With r2SCAN+rVV10, we obtain for HgSnSe3 (mercury tin selenide) (C222) a total magnetic moment per atom of 0.0 μB/atom.

Calculations on K3Tc4O12 (potassium technetium oxide) (Im-3m) with r2SCAN+rVV10 yield a bulk modulus B of 219 GPa.

With r²SCAN, we obtain for Cs2PbSi (cesium lead silicide) (P-42c) a bulk modulus B of 11 GPa.

Calculations on PtGeS (Pca21) (carriers: electrons) with HSE yield a HSE06 electron effective mass along the lightest direction without SOC of 0.21 m_0, a me* (HSE06 w/o SOC, heaviest direction) of 0.35 m_0, an assured HSE06 electron DOS effective mass without spin-orbit coupling of 0.64 m_0, a conduction-band complexity factor from non-SOC HSE06 of 3.9, an assured electron complexity factor (HSE06, no SOC) of 3.9 and a minimum vertical separation between the two lowest conduction bands near the CBM (HSE06 without SOC) of 0.35 eV.

With r²SCAN, we obtain for the (110) surface of BeGaBO4 (I-4) an E_surf of 1.5 J/m².

Calculations on MgP2 (Pna21) with r2SCAN+rVV10 yield an average volume per atom of 23 A^3/atom.

With HSE, we obtain for wurtzite ZnO (P63mc) (temperature: 300) a maximum directional lattice thermal conductivity κ_lat at room temperature (BTE with HSE06 force constants) of 58.56 W/(m·K), an orientation-averaged phonon thermal conductivity at room temperature excluding phonon-isotope scattering (BTE with the HSE06 hybrid functional) of 62.88 W/(m·K), a 4ph share of the total scattering rate of heat-carrying phonons at room temperature (HSE06 phonon BTE) of 12.0 %, a HSE06 BTE mean free path Λ50 at 50% thermal conductivity accumulation at room temperature of 191.1 nm, an a-axis lattice thermal conductivity at room temperature (BTE, HSE06) of 55.77 W/(m·K) and a HSE06 phonon thermal conductivity in the b direction at room temperature from Boltzmann transport theory of 55.77 W/(m·K). In the lab, it shows a thermal conductivity of 60 W/(m K) (wurtzite, in the basal plane).

With Boltzmann equation in PET-MAD, on a structure that the potential relaxed and DFT didn't, we obtain for CuBe6AlSe8 (copper beryllium aluminum selenide) (P-42m) (temperature: 300) a relative coherence contribution to the lattice thermal conductivity at room temperature (BTE, machine-learned potential) of 1.44 %, a fractional four-phonon scattering rate Γ4/Γ_tot of heat-carrying phonons at room temperature from the Boltzmann transport equation (BTE) using an ML interatomic potential of 8.9 %, a Λ50 at room temperature (phonon BTE, MLIP) of 152.7 nm, an aa component of the lattice thermal conductivity tensor at room temperature (phonon Boltzmann equation, ML interatomic potential) of 17.45 W/(m·K), a phononic thermal conductivity κph parallel to the crystallographic b axis at room temperature from the BTE with a machine learning potential (MLP) of 17.45 W/(m·K) and a phonon thermal conductivity along the c axis at room temperature from the BTE with an ML potential of 13.32 W/(m·K).

With r2SCAN+U, we obtain for La3TaV2O9 (P21/c) an average volume per atom of 13 A^3/atom.

Calculations on AuI (P4/nmm) with HSE yield a theoretical bandgap of 1.0 eV.

With r²SCAN, we obtain for CrB-type tantalum monoboride a modulus of rigidity (G) of 228 GPa and a Young's modulus (Y) of 547 GPa.

With r2SCAN+U, we obtain for NaBa7Fe2Ti3Nb3O24 (R3m) a bulk modulus B of 139 GPa.

Calculations on BaTiSb (barium titanium antimonide) (P4/nmm) with r²SCAN yield an average volume per atom of 35 A^3/atom.

Calculations on Tl2HgCdO4 (P4/mmm) with r²SCAN yield a modulus of rigidity (G) of 28 GPa and a Young's modulus (Y) of 78 GPa.

With r²SCAN, we obtain for hafnium monoboride (HfB) (I4_1/amd) an average volume per atom of 13 A^3/atom.

With HSE, we obtain for Sr2CeO4 (Pnma) (remark: with a line 98% as strong at 246 cm⁻¹) a HSE06 frequency of the most intense IR mode of 214 1/cm.

Calculations on Rb11Ag3O5 (rubidium silver oxide) (R3m) with r2SCAN+rVV10 yield a formation energy from the elements of -0.8 eV/atom.

With r²SCAN, we obtain for DyFeB4 (dysprosium iron boride) (P2/m) (remark: 4f moments left out; the magnetic order is undecided) a total magnetic moment per atom of 0.1 μB/atom.

With r²SCAN, we obtain for MnF2 (Pa-3) a site magnetic moment (max.) of 4.26 Bohr magnetons, a Js of 0.00 T and an E(lowest non-FM order) − E(FM) of -24 meV per magnetic atom. Experimentally, MnF2 (rutile, P42/mnm) has an ordered moment of 5 μB (for Mn).

With r2SCAN+rVV10, we obtain for Ga7Hf8N8S2Cl4 (P-3) an average volume per atom of 17 A^3/atom.

With r2SCAN+rVV10, we obtain for Pb3Hf2O9F2 (C2/c) an electron DOS mass of 0.35 m_0, a density of states effective mass of holes mdh of 3.35 m_0, a minimum energy separation to the next conduction band for states near the CBM of 1.76 eV, a m*e along the lightest axis of 0.29 m_0, a largest principal value of the conduction-band effective mass tensor of 0.56 m_0 and a splitting between the spin-up and spin-down conduction band minima of 0.00 eV.

Calculations on ScNi2Cu2Zn (Cmmm) with GGA-PBEsol yield a modulus of rigidity (G) of 63 GPa and a Young's modulus (Y) of 165 GPa.

Calculations on Y4CoSc3W4O24 (P1) with r2SCAN+rVV10 yield an average volume per atom of 12 A^3/atom.

Calculations on rock-salt magnesium monoxide with an optimally tuned hybrid (PBE-based) yield a theoretical Eg^dir − Eg (optimally tuned hybrid) of 0.00 eV, a tuned percentage of short-range HF exchange of 34.5 % and a Wannier spread Ω of the orbital used for tuning of 0.88 Å².

With r²SCAN, we obtain for ZnSiS3 (P42/mnm) a total magnetic moment per atom of 0.0 μB/atom.

Calculations on zirconium trisulphide (ZrS3) (P2_1/m) with r2SCAN+rVV10 yield a total magnetic moment per atom of 0.0 μB/atom.

With r²SCAN, we obtain for NaSrS (sodium strontium sulfide) (P4/nmm) an optical transmission window width above the lowest-energy plasmon of 0.00 eV, an energy width of the hyperbolic regime of 0.88 eV, a chroma C* of 5, a L* of 52, a redness (a*) of 5 and a b* (yellowness/blueness) of 0.0.

Calculations on NbTeS4 (P2_1/c) with r²SCAN yield a second-largest principal plasma energy ħω_p as a fraction of the largest of 0.66, a total solar absorptance of a smooth, flat surface of 59 %, a luminous transmittance in daylight (10 nm film) of 73 %, a quasi-static Q_LSPR (−ε1/ε2) at 633 nm of 0.00, a reflectance at 633 nm of 37 % and a polarization contrast in reflectance at 633 nm of 48 points.

Calculations on PdH (R3m) (spin-orbit: if heavy) with r2SCAN with the coupling to phonons yield a Sommerfeld coefficient γ (r2SCAN, SOC-corrected where applicable) of 1.66 mJ/(mol K²).

With r2SCAN+U, we obtain for MgNiO2 (magnesium nickel oxide) (P4_2/mmc) (remark: without scattering by spins) a κL along a at room temperature (BTE, r2SCAN+U) of 39.12 W/(m·K), a lattice thermal conductivity along the b axis at room temperature (BTE, r2SCAN+U) of 39.12 W/(m·K), a c-axis lattice thermal conductivity at room temperature from the Boltzmann transport equation with r2SCAN+U of 39.84 W/(m·K), a phonon thermal conductivity κph in the direction where it is highest, from the Boltzmann equation with r2SCAN+U at room temperature of 39.84 W/(m·K) and a r2SCAN+U BTE mean phonon thermal conductivity at room temperature neglecting phonon-isotope scattering of 40.42 W/(m·K).

With r2SCAN+U, we obtain for Lu2MoO6 (lutetium molybdenum oxide) (P321) a bulk modulus B of 128 GPa.

Calculations on tantalum oxide tribromide (TaOBr3) (P4_2/m) with r²SCAN yield a total magnetic moment per atom of 0.0 μB/atom.